DFT results

[DFT-r2SCAN] GeSb2Te4, sheet (remark: doubtful): ionization potential = 4.65 eV